Computed values

ordered WTe$_{1.5}$S$_{0.5}$ [Cm, no. 8] was studied in HSE (remark: doubtful: it includes the strain energy of another functional's geometry), where its mixing energy relative to WS$_{2}$ and WTe$_{2}$ in the P63/mmc structure equals 31.16 meV atom⁻¹. Within HSE, ordered WTe$_{1.25}$S$_{0.75}$ [Cm, no. 8] (remark: doubtful: it includes the strain energy of another functional's geometry) is found to have a mixing energy relative to WS$_{2}$ and WTe$_{2}$ in the P63/mmc structure of 32.61 meV atom⁻¹. Within LDA, ordered WTe$_{0.75}$S$_{1.25}$ [Cm, no. 8] (remark: doubtful: it includes the strain energy of another functional's geometry) is found to have a mixing energy relative to WS$_{2}$ and WTe$_{2}$ in the P63/mmc structure of 21.39 meV atom⁻¹.